Computed values

compound  symmetry  system  functional  remark  result  observed
spinel CdGa2O4  Fd-3m  Al substituting for Ga, 1 in 8  DFT-PBE  -  a-axis length 8.718 Å; mean dopant–neighbour distance over the 6 closest atoms 1.964 Å; relative change in volume per atom -1.181 %  -
Zn  -  (0001) film, about 7 Å thick  MS2  -  work function Φ 4.4 eV  -
MoN  #194  (11-20) face, 7.2 Å thin film  DFT-PBE  -  avg. NN distance r$_{NN}$ 2.101 Å; film thickness t from the outermost nuclear positions 5.606 Å; minimum distance between any two atoms 2.046 Å  -
WN  #186  (10-10) face, 7.6 Å thin film  PET-OMat-S (machine-learned potential)  -  surface energy per unit area 1.2 J m-2  -
VCrP$_{2}$  #44  (010) face, 4.7 Å thin film  DFT-PBE  doubtful  avg. NN distance r$_{NN}$ 2.294 Å; film thickness t from the outermost nuclear positions 3.440 Å; minimum distance between any two atoms 2.222 Å  -
Co3NiSi2  P21/m  -  PET-OMat-S (machine-learned potential)  -  wavenumber of the lowest-lying optical phonon at the Brillouin zone centre (negative if imaginary) 136.7 cm⁻¹  -
YF$_{3}$  #164  (10-10) face, 10.2 Å thin film  PET-OMAD-S (machine-learned potential)  -  surface energy per unit area 0.4 J m-2  -
GeSiO4  Pmn21  (100) surface, 5.6 Å film  HSE06@PBE  -  theoretical electronic band gap 4.7 eV  -
δ-Al$_{3}$Pd$_{2}$  #164  neutral O in an interstitial position, 30-atom simulation cell  DFT-PBEsol  -  DOS near E$_{F}$ (about ±0.4 eV) 0.235 states/eV per atom  -
Cs$_{2}$Se  #62  (001) face, 21.4 Å thin film  DFT (LDA)  -  theoretical electronic band gap 1.5 eV  -
ordered W$_{0.5}$Mo$_{0.5}$Se$_{0.75}$Te$_{1.25}$  #156  neutral W monovacancy (next to 6 Te), 36-atom supercell, referenced to the pure elements  rev-vdW-DF2  -  E$_{form}$ 2.6 eV  -
Cu$_{2}$Rh  #139  (001) face, 16.4 Å thin film  PET-MAD-S 1.6 (machine-learned potential)  -  surface energy per unit area 1.8 J m-2  -
molybdite (MoO$_{3}$)  -  freestanding sheet, number of layers: 1  DFT-PBE  -  ionization potential (IP) 8.4 eV  MoO3 (Pnma): ionisation energy 9.5 eV
Ga3PAsSb  P3m1  -  DFT (LDA)  -  a-axis length 4.024 Å; unit-cell edge length c 9.881 Å  -
AlWN$_{2}$  #156  (11-20) face, 9.0 Å thin film  SevenNet-0 (machine-learned potential)  -  surface energy per unit area 1.0 J m-2  -
ordered Sc$_{0.8}$In$_{0.2}$N  #166  -  DFT-PBEsol  -  Hill shear modulus 139.1 GPa; VRH-averaged elastic modulus E 340.9 GPa; elastic stiffness constant C$_{11}$ 415.3 GPa; elastic stiffness constant C$_{12}$ 109.4 GPa  -